initially bare amorphous InGaZnO4, then with 6.0 HCl per nm² added, recoil ejection of GaCl from the surface, kick along the outward normal to the group GaCl as a whole with ligands that it shared with its neighbours, which has 4 Ga-O and 1 Cl-Zn bonds to the surface and whose Ga lies 3.52 Å below the highest atom, 1.16 nm² cell at 0 K, one trajectory after a recoil of 14.28 eV, the departing fragment being the kicked atoms with any ligands that hung on them, less any that have broken away by r2SCAN molecular dynamics (remark: may be off, as the trajectory didn't conserve energy well; a learned potential made the glass) => magnetic moment within the departing fragment's atomic spheres (at 10.3 fs) 0.00 μB, magnetic moment within the departing fragment's atomic spheres (at 20.8 fs) 0.00 μB, magnetic moment within the departing fragment's atomic spheres (at 32.8 fs) 0.00 μB, magnetic moment within the departing fragment's atomic spheres (at 47.8 fs) 0.00 μB, magnetic moment within the departing fragment's atomic spheres (at 64.3 fs) 0.00 μB, magnetic moment within the departing fragment's atomic spheres (at 83.8 fs) 0.00 μB
fluorinated m-HfO2(001) (7.6 bridging F nm⁻²), recoil ejection of Hf from the surface, kick 25° from the outward normal at a random open azimuth to the Hf atom, which has 4 Hf-O and 2 Hf-F bonds to the surface and lies 1.13 Å below the highest atom, 1.06 nm² cell at 0 K, one trajectory after a recoil of 30.67 eV, the departing fragment being the kicked atoms with any ligands that hung on them, less any that have broken away by r2SCAN molecular dynamics (remark: may be off, as the trajectory didn't conserve energy well) => magnetic moment within the departing fragment's atomic spheres (at 93.23 fs) 0.00 μB, magnetic moment within the departing fragment's atomic spheres (at 114.64 fs) 0.00 μB, magnetic moment within the departing fragment's atomic spheres (at 135.53 fs) 0.00 μB, magnetic moment within the departing fragment's atomic spheres (at 160.53 fs) 0.00 μB, magnetic moment within the departing fragment's atomic spheres (at 192.58 fs) 0.00 μB, magnetic moment within the departing fragment's atomic spheres (at 231.05 fs) 0.00 μB